With DFT (PBEsol), we obtain for InKOSe (Pmm2) (under uniaxial strain of +2.4% in the [100] direction, other dimensions fixed) a mean distance to the nearest neighbour of 2.370 Å, a shortest distance from In to its first shell of neighbours of 2.144 Å and a longest distance from In to its first shell of neighbours of 2.144 Å. With DFT-LDA, we obtain for cubic perovskite ZrBaO3 (uniaxially strained by +1.6% along [111]) a lattice constant a of 4.171 Å, a density of 6.330 g/cm³, a mean distance to the nearest neighbour of 2.254 Å, a shortest distance from Ba to its first shell of neighbours of 2.929 Å, a longest distance from Ba to its first shell of neighbours of 2.969 Å and a mean transverse strain of -0.444 %. Experimentally, unstrained ZrBaO3 (Pm-3m) has a = 4.19 Å. Experimentally, unstrained ZrBaO3 (cubic, Pm-3m) has a density of 6.26 g/cm³ (theoretical (X-ray) density). Calculations on C (Ia-3) with MACE-MPA-0 (machine-learned potential) yield a shear modulus (Hill average) of 523.4 GPa, a Young's modulus (Hill average) of 1082 GPa, an energy relative to the P63/mmc structure of 692.4 meV/atom, a Poisson's ratio (Hill average) of 0.034, a Vickers hardness (empirical estimate) of 79.03 GPa and a longitudinal speed of sound in a polycrystal of 17.28 km/s. In the lab, C (diamond, Fd-3m) shows a shear modulus of 535 GPa (Voigt-Reuss-Hill average), a Young's modulus of 1000 GPa (298 K), a Poisson's ratio of 0.07 (298 K), a Knoop hardness of 7000 kgf/mm² (natural) and a longitudinal speed of sound of 18000 m/s. Calculations on Y3NTe3 (P-62m) with DFT (r2SCAN) yield a mean electron effective mass of 0.27 electron masses.